Computed values

* HfSnS2Se2 (space group P2/m): PBE+D3(BJ) formation energy from the elements -0.91 eV/atom
* W6Re (space group P-1), point defect Mn(Re), 1 out of 4: GGA-PBEsol unit-cell parameter a 2.722 Å, lattice constant b 4.438 Å, cell parameter along the c axis 9.275 Å, avg. dopant–NN distance (8 neighbors) 2.705 Å, change in cell volume per atom -0.496 %
* Pt3S2Se4 (space group P-3m1), point defect Bi(Pt) (next to 6 Se), 1 out of 12: PBE+D3(BJ) electronic density of states near the Fermi level (within about 0.4 eV) 0.234 states/eV per atom
* Sb2S3 (space group C2/m), 2D sheet, 2L: PBE+D3 ionization potential 5.71 eV